[MACE-MPA-0 (machine-learned potential)] Ti2TaC2Si (#186), (0001)-plane biaxial strain: +2.25%, cell clamped out of plane: strain-induced change in total energy = 18.18 meV per atom, mean in-plane stress σ_∥ (positive = tensile) = 9.868 GPa